Computed values

Task: estimate the DFT-r2SCAN result for ZrPt$_3$ (I4/mmm, #139).
Answer: theoretical density 17.11 g/cc, avg. NN distance r$_{NN}$ 2.823 Å, lattice parameter along the a axis 3.993 Å, unit cell dimension c 8.234 Å and average of the 12 shortest interatomic distances from the Pt site 2.853 Å

Q: What does DFT-r2SCAN give for Mg$_2$Pd$_6$B (Fm-3m, #225) (+1.5% uniaxial strain along [110])?
A: The theoretical density is 8.809 g/cc, the avg. NN distance r$_{NN}$ is 2.241 Å, the d$_{min}$(Mg–first shell) is 2.845 Å, the longest Mg–neighbour distance in the first coordination sphere is 2.893 Å and the strain averaged over the two transverse directions is -0.490 %.

Task: estimate the HSE06+D3 result for Si$_6$H$_{12}$N$_3$OP (R3m, #160).
Answer: theoretical density 1.502 g/cc, avg. NN distance r$_{NN}$ 1.514 Å, lattice parameter along the a axis 11.01 Å, unit cell dimension c 8.518 Å and average of the 2 shortest interatomic distances from the Si site 1.478 Å

Q: What does DFT-r2SCAN give for NiSn8 (P-62m)?
A: The theoretical density is 7.280 g/cc, the avg. NN distance r$_{NN}$ is 2.882 Å, the lattice parameter along the a axis is 8.154 Å, the unit cell dimension c is 3.994 Å and the average of the 9 shortest interatomic distances from the Ni site is 2.772 Å.

Q: What does DFT-r2SCAN give for ordered RhIn$_{0.2}$Al$_{0.8}$ (P4/mmm, #123)?
A: The theoretical density is 8.824 g/cc, the avg. NN distance r$_{NN}$ is 2.583 Å, the lattice parameter along the a axis is 2.971 Å, the unit cell dimension c is 15.71 Å and the mean first-shell distance ⟨R⟩ for the Rh site is 2.696 Å.

Q: What does DFT-r2SCAN give for LaLuBi2 (P4/mmm)?
A: The theoretical density is 9.048 g/cc, the avg. NN distance r$_{NN}$ is 3.224 Å, the lattice parameter along the a axis is 4.564 Å, the unit cell dimension c is 6.448 Å and the average of the 6 shortest interatomic distances from the Bi site is 3.226 Å.

Q: What does DFT-PBEsol give for NdSH (P4/nmm, #129)?
A: The theoretical density is 6.267 g/cc, the avg. NN distance r$_{NN}$ is 2.490 Å, the lattice parameter along the a axis is 3.920 Å, the unit cell dimension c is 6.114 Å and the average of the 12 shortest interatomic distances from the H site is 2.632 Å.

Q: What does DFT-r2SCAN give for ordered LiNbSe$_{0.5}$S$_{2.5}$ (Cm, #8)?
A: The theoretical density is 4.140 g/cc, the avg. NN distance r$_{NN}$ is 2.476 Å, the lattice parameter along the a axis is 12.91 Å, the unit cell dimension b is 3.423 Å, the unit cell dimension c is 7.969 Å and the ∠(a, c) of the conventional cell is 90.89 degrees.